Computed values

amorphous InGaZnO4 of low density (5.53 g/cm³), Zn atom (bonded to 4 O; 3.37 Å from the defect) at interstitial H (charge +1; as a hydroxyl; nearest metals Zn at 2.3 Å, Ga at 2.4 Å, Zn at 2.8 Å, Zn at 2.9 Å and Zn at 3.1 Å)
functional: LAK on r2SCAN geometries
remark: such values missed their lab check; a learned potential made the glass
zinc-67 quadrupolar coupling C_Q: 46.7 MHz